an isolated pair of neutral Ne and Ag atoms, lowest electronic state found, relative to the separate atoms by scalar-relativistic Hartree-Fock (remark: not checked against measurements) => energy relative to the separated atoms at R = 0.2 Å 8732.0 eV, energy relative to the separated atoms at R = 0.25 Å 5371.9 eV, energy relative to the separated atoms at R = 0.3 Å 3512.3 eV, energy relative to the separated atoms at R = 0.35 Å 2428.5 eV, energy relative to the separated atoms at R = 0.4 Å 1750.1 eV, energy relative to the separated atoms at R = 0.45 Å 1275.4 eV
B + Al system (two neutral atoms in free space), lowest electronic state found, relative to the separate atoms by scalar-relativistic PBE0 (remark: not checked against measurements) => energy relative to the separated atoms at R = 0.07 Å 8518.0 eV, energy relative to the separated atoms at R = 0.1 Å 5077.3 eV, energy relative to the separated atoms at R = 0.125 Å 3567.6 eV, energy relative to the separated atoms at R = 0.15 Å 2629.4 eV, energy relative to the separated atoms at R = 0.2 Å 1590.9 eV, energy relative to the separated atoms at R = 0.25 Å 1067.3 eV
an isolated pair of neutral Rh and W atoms, lowest electronic state found, relative to the separate atoms by scalar-relativistic PBE0 (remark: not checked against measurements) => energy relative to the separated atoms at R = 0.4 Å 7525.6 eV, energy relative to the separated atoms at R = 0.45 Å 5217.8 eV, energy relative to the separated atoms at R = 0.5 Å 3673.7 eV, energy relative to the separated atoms at R = 0.6 Å 1965.0 eV, energy relative to the separated atoms at R = 0.7 Å 1119.4 eV, energy relative to the separated atoms at R = 0.8 Å 649.8 eV
N + Ne system (two neutral atoms in free space), lowest electronic state found, relative to the separate atoms by scalar-relativistic ωB97M-V (remark: not checked against measurements) => energy relative to the separated atoms at R = 2.2 Å 0.255 eV, energy relative to the separated atoms at R = 2.4 Å 0.106 eV, energy relative to the separated atoms at R = 2.6 Å 0.040 eV
O + K system (two neutral atoms in free space), lowest electronic state found, relative to the separate atoms by scalar-relativistic LDA (remark: not checked against measurements) => energy relative to the separated atoms at R = 0.8 Å 71.61 eV, energy relative to the separated atoms at R = 0.9 Å 39.99 eV, energy relative to the separated atoms at R = 1 Å 22.50 eV, energy relative to the separated atoms at R = 1.1 Å 12.72 eV, energy relative to the separated atoms at R = 1.2 Å 7.070 eV, energy relative to the separated atoms at R = 1.3 Å 3.567 eV
Cl + Rh system (two neutral atoms in free space), lowest electronic state found, relative to the separate atoms by scalar-relativistic PBE0 (remark: not checked against measurements) => energy relative to the separated atoms at R = 0.6 Å 792.6 eV, energy relative to the separated atoms at R = 0.7 Å 479.9 eV, energy relative to the separated atoms at R = 0.8 Å 289.4 eV, energy relative to the separated atoms at R = 0.9 Å 172.1 eV, energy relative to the separated atoms at R = 1 Å 104.0 eV, energy relative to the separated atoms at R = 1.1 Å 63.71 eV
B + Xe system (two neutral atoms in free space), lowest electronic state found, relative to the separate atoms by scalar-relativistic CCSD(T) (remark: not checked against measurements) => energy relative to the separated atoms at R = 2 Å 1.810 eV, energy relative to the separated atoms at R = 2.2 Å 0.985 eV, energy relative to the separated atoms at R = 2.4 Å 0.538 eV, energy relative to the separated atoms at R = 2.6 Å 0.284 eV, energy relative to the separated atoms at R = 2.8 Å 0.138 eV, energy relative to the separated atoms at R = 3 Å 0.055 eV
an isolated pair of neutral Zn and Pb atoms, lowest electronic state found, relative to the separate atoms by scalar-relativistic ωB97M-V (remark: not checked against measurements; lacks spin-orbit coupling, which matters here) => energy relative to the separated atoms at R = 1.8 Å 5.989 eV, energy relative to the separated atoms at R = 2 Å 2.162 eV, energy relative to the separated atoms at R = 2.2 Å 0.483 eV, energy relative to the separated atoms at R = 2.4 Å -0.209 eV